strained cells' levels (r²SCAN, without spin-orbit coupling) run on ScInSe2 (R-3m, #166) finished: electron deformation potential = 1.5 eV
strained cells' levels (r²SCAN, without spin-orbit coupling) run on tetradymite-type Bi2Te2Se, temperature: 600, bands: hse06, carriers: electrons, doping: 19 finished: electron deformation potential = 4.6 eV
strained cells' levels (r²SCAN, without spin-orbit coupling) run on Zn2BeO3 (Cmc2_1, #36), temperature: 600, bands: hse06, carriers: electrons, doping: 19 finished: electron deformation potential = 4.4 eV
strained cells' levels (r²SCAN, without spin-orbit coupling) run on Hg2BeTe3 (Cc, #9) finished: electron deformation potential = 6.0 eV
strained cells' levels (r²SCAN, without spin-orbit coupling) run on monoclinic Cu2SiS3 finished: electron deformation potential = 6.8 eV
strained cells' levels (r²SCAN, without spin-orbit coupling) run on copper indium ditelluride (I-42d, #122) finished: electron deformation potential = 6.0 eV
strained cells' levels (r²SCAN, without spin-orbit coupling) run on ZnBe3Se4 (P-43m) finished: electron deformation potential = 2.4 eV
strained cells' levels (r²SCAN, without spin-orbit coupling) run on Mg5SeS4 (I4/m, #87), temperature: 600, bands: hse06, carriers: electrons, doping: 19 finished: electron deformation potential = 2.5 eV